* Sr3Ag2 in R-3, rhombohedral, H in an interstitial position (H_i): r2SCAN meta-GGA interstitial hydrogen binding energy 0.75 eV, volume change on inserting one H atom -7.4 Å^3, Δμ_tot of the cell upon incorporation of a single H atom 0.00 μ_B
* full-Heusler Ni2HfSn in Fm-3m, cubic, H in an interstitial position (H_i): r2SCAN meta-GGA interstitial hydrogen binding energy -0.50 eV, volume change on inserting one H atom 3.5 Å^3, Δμ_tot of the cell upon incorporation of a single H atom 0.00 μ_B
* Mg2Pd21P6 in Fm-3m, cubic, H in an interstitial position (H_i): r2SCAN meta-GGA interstitial hydrogen binding energy -0.21 eV, volume change on inserting one H atom 3.1 Å^3, Δμ_tot of the cell upon incorporation of a single H atom 0.00 μ_B
* MnP-type PdSi in Pnma, orthorhombic, H in an interstitial position (H_i): r2SCAN meta-GGA (remark: in a cell of 16 atoms) interstitial hydrogen binding energy -1.31 eV, volume change on inserting one H atom 5.6 Å^3
* B2 PdAl in Pm-3m, cubic, H in an interstitial position (H_i): r2SCAN meta-GGA interstitial hydrogen binding energy -1.15 eV, volume change on inserting one H atom 3.9 Å^3, Δμ_tot of the cell upon incorporation of a single H atom 0.00 μ_B
* MAX-phase Mo2GaC, H in an interstitial position (H_i): r2SCAN meta-GGA interstitial hydrogen binding energy -0.68 eV, volume change on inserting one H atom 3.3 Å^3, Δμ_tot of the cell upon incorporation of a single H atom 0.00 μ_B
* SmCoGa4 in Cmcm, orthorhombic, H in an interstitial position (H_i): r2SCAN meta-GGA (remark: 4f moments left out) interstitial hydrogen binding energy -0.13 eV, volume change on inserting one H atom 2.9 Å^3, Δμ_tot of the cell upon incorporation of a single H atom 0.00 μ_B
* TiWTc2 in Fm-3m, cubic, H in an interstitial position (H_i): r2SCAN meta-GGA interstitial hydrogen binding energy -0.59 eV, volume change on inserting one H atom 2.9 Å^3, Δμ_tot of the cell upon incorporation of a single H atom 0.00 μ_B
* HoNi2Al5 in Immm, orthorhombic, H in an interstitial position (H_i): r2SCAN meta-GGA (remark: 4f moments left out) interstitial hydrogen binding energy 0.00 eV, volume change on inserting one H atom 2.0 Å^3, Δμ_tot of the cell upon incorporation of a single H atom 0.00 μ_B
* V3Ga2C in P4132, cubic, H in an interstitial position (H_i): r2SCAN meta-GGA interstitial hydrogen binding energy -0.69 eV, volume change on inserting one H atom 2.8 Å^3, Δμ_tot of the cell upon incorporation of a single H atom 0.00 μ_B
* ZrTi4N6 in Cmcm, interstitial H: r2SCAN meta-GGA interstitial hydrogen binding energy -0.47 eV, volume change on inserting one H atom 2.2 Å^3, Δμ_tot of the cell upon incorporation of a single H atom 0.00 μ_B
* HfZr2C2 in C2/c, interstitial H: r2SCAN meta-GGA interstitial hydrogen binding energy 0.90 eV, volume change on inserting one H atom -0.2 Å^3, Δμ_tot of the cell upon incorporation of a single H atom 0.00 μ_B
* Ba2SrB18 in P4/mmm, tetragonal, H in an interstitial position (H_i): r2SCAN meta-GGA interstitial hydrogen binding energy -1.20 eV, volume change on inserting one H atom 1.1 Å^3, Δμ_tot of the cell upon incorporation of a single H atom 0.00 μ_B
* La4BiTe3 in I4/mmm, interstitial H: r2SCAN+rVV10 interstitial hydrogen binding energy 0.01 eV, volume change on inserting one H atom 1.2 Å^3, Δμ_tot of the cell upon incorporation of a single H atom 0.00 μ_B
* ThCu2Al3 in P6/mmm, interstitial H: r2SCAN meta-GGA interstitial hydrogen binding energy -0.16 eV, volume change on inserting one H atom 2.2 Å^3, Δμ_tot of the cell upon incorporation of a single H atom 0.00 μ_B
* MgCuAs in Pnma, orthorhombic, H in an interstitial position (H_i): r2SCAN meta-GGA interstitial hydrogen binding energy -1.24 eV, volume change on inserting one H atom 17.7 Å^3, Δμ_tot of the cell upon incorporation of a single H atom 0.00 μ_B
* EuGdPd2P2 in P63/mmc, interstitial H: r2SCAN meta-GGA interstitial hydrogen binding energy -0.12 eV, volume change on inserting one H atom 3.3 Å^3, Δμ_tot of the cell upon incorporation of a single H atom 0.19 μ_B
* Mg3PaN4 in P2/c, monoclinic, H in an interstitial position (H_i): r2SCAN meta-GGA interstitial hydrogen binding energy 0.93 eV, volume change on inserting one H atom 4.3 Å^3, Δμ_tot of the cell upon incorporation of a single H atom -0.92 μ_B
* Pd21Pb2P6 in Fm-3m, interstitial H: r2SCAN meta-GGA interstitial hydrogen binding energy -0.40 eV, volume change on inserting one H atom 4.0 Å^3, Δμ_tot of the cell upon incorporation of a single H atom 0.00 μ_B
* SrLaGa4 in P6/mmm, hexagonal, H in an interstitial position (H_i): r2SCAN meta-GGA interstitial hydrogen binding energy 0.30 eV, volume change on inserting one H atom -0.7 Å^3, Δμ_tot of the cell upon incorporation of a single H atom 0.00 μ_B
* Cd5TeSe4 in P3m1, trigonal, H in an interstitial position (H_i): r2SCAN+rVV10 (remark: may include the filling of a band) interstitial hydrogen binding energy -1.86 eV
* τ4-FeAl3Si2 in Pbcn, orthorhombic, H in an interstitial position (H_i): r2SCAN meta-GGA interstitial hydrogen binding energy -0.41 eV, volume change on inserting one H atom 4.2 Å^3, Δμ_tot of the cell upon incorporation of a single H atom 0.00 μ_B
* Ru2P in Pnma, interstitial H: r2SCAN meta-GGA (remark: in a cell of 24 atoms) interstitial hydrogen binding energy -0.81 eV, volume change on inserting one H atom 4.7 Å^3
* Ni9GaB8 in Cmcm, orthorhombic, H in an interstitial position (H_i): r2SCAN meta-GGA interstitial hydrogen binding energy -0.60 eV, volume change on inserting one H atom 2.0 Å^3, Δμ_tot of the cell upon incorporation of a single H atom 0.00 μ_B
* hcp Mg in P63/mmc, hexagonal, H in an interstitial position (H_i): r2SCAN meta-GGA interstitial hydrogen binding energy -0.18 eV, volume change on inserting one H atom 3.6 Å^3, Δμ_tot of the cell upon incorporation of a single H atom 0.00 μ_B
* Zr6In2N in Fm-3m, interstitial H: r2SCAN meta-GGA (remark: with a doubt in its output) interstitial hydrogen binding energy 1.30 eV
* Nb5Ge in Cmmm, orthorhombic, H in an interstitial position (H_i): r2SCAN meta-GGA interstitial hydrogen binding energy 0.42 eV, volume change on inserting one H atom 2.8 Å^3, Δμ_tot of the cell upon incorporation of a single H atom 0.00 μ_B
* GdYO2 in P63/mmc, hexagonal, H in an interstitial position (H_i): r2SCAN meta-GGA interstitial hydrogen binding energy 0.59 eV, volume change on inserting one H atom 3.2 Å^3, Δμ_tot of the cell upon incorporation of a single H atom 0.97 μ_B
* YZr3N4 in Pm-3m, cubic, H in an interstitial position (H_i): r2SCAN meta-GGA interstitial hydrogen binding energy -1.38 eV, volume change on inserting one H atom 4.0 Å^3, Δμ_tot of the cell upon incorporation of a single H atom 0.00 μ_B
* Y2PtGe in P21/m, monoclinic, H in an interstitial position (H_i): r2SCAN meta-GGA interstitial hydrogen binding energy 0.22 eV, volume change on inserting one H atom -0.4 Å^3, Δμ_tot of the cell upon incorporation of a single H atom 0.00 μ_B
* Zr4SiTe2 in Pnma, orthorhombic, H in an interstitial position (H_i): r2SCAN meta-GGA interstitial hydrogen binding energy 0.47 eV, volume change on inserting one H atom 1.6 Å^3, Δμ_tot of the cell upon incorporation of a single H atom 0.00 μ_B
* AuCu3-type PrSn3, H in an interstitial position (H_i): r2SCAN+rVV10 (remark: 4f moments left out) interstitial hydrogen binding energy -0.61 eV, volume change on inserting one H atom 4.8 Å^3, Δμ_tot of the cell upon incorporation of a single H atom 0.00 μ_B